formula  functional  remark  thermochemical onset at 0 K [eV]
gas-phase dipolar dissociation e⁻ + Fe(CO)3(NH3) → Fe(CO)2(NH3)⁻ + CO⁺ + e⁻  CCSD(T)//ωB97X-D3(BJ)  not checked against measurements; some of this molecule's thresholds have a large triples correction; spin-contaminated; a ground state's spin is unsure  15.24